Computed values

PBEsol run on tetragonal GaZn₂AgO₄ [#121], (100) slab, 7.2 Å slab finished: calculated direct gap Eg,dir = 0.961 eV
HISS run on PtGaS [P21], (100) surface, 11.0 Å film finished: calculated direct gap Eg,dir = 0.968 eV
HSE06 run on monoclinic Bi₄In₂Ba₃ [#12], (010) slab, 4.9 Å slab finished: calculated direct gap Eg,dir = 0.414 eV
HSE12s run on Sc2S2Se [Immm], (100) surface, 7.4 Å film finished: calculated direct gap Eg,dir = 2.218 eV
HSE06 run on tetragonal Bi₂GaIn [#122], (110) slab, 6.9 Å slab finished: calculated direct gap Eg,dir = 0.493 eV
HSE06 run on FrPbCO3F [P-6m2], (11-20) surface, 8.1 Å film (remark: doubtful: the cells may differ in a second way, such as a distortion that only some of them made, so their differences needn't come from the stated change) finished: calculated direct gap Eg,dir = 4.675 eV
HSE06 run on tetragonal Cd₄MgO₅ [#87] finished: calculated direct gap Eg,dir = 2.610 eV
LDA run on tetragonal In₂PBi [#122], (110) slab, 4.5 Å slab finished: calculated direct gap Eg,dir = 1.521 eV
rev-vdW-DF2 run on monoclinic Sn₂SrRb₂Se₄ [#12] finished: calculated direct gap Eg,dir = 0.811 eV
HSE06 run on monoclinic MgSbSe₂Br [#12], (010) slab, 7.9 Å slab finished: calculated direct gap Eg,dir = 2.491 eV
vdW-DF-C09 run on monoclinic CdAuKS₂ [#13], (010) slab, 16.0 Å slab finished: calculated direct gap Eg,dir = 2.196 eV
HSE06 run on Sr2CaBN3 [P4/mmm], (110) surface, 10.4 Å film finished: calculated direct gap Eg,dir = 1.685 eV
r2SCAN+SOC run on half-Heusler IrTiAs [#216], (110) slab, 8.3 Å slab (remark: doubtful: the gap is so narrow that the bands may be crossed or inverted) finished: calculated direct gap Eg,dir = 0.117 eV
SCAN run on Pb2Sn2S3Se [P4mm] finished: calculated direct gap Eg,dir = 0.267 eV
HSE06+D3 run on monoclinic W₂S₃Se [#7], freestanding sheet, 2 layers thick finished: calculated direct gap Eg,dir = 1.958 eV
r2SCAN run on orthorhombic PtGeS [#29] finished: calculated direct gap Eg,dir = 1.600 eV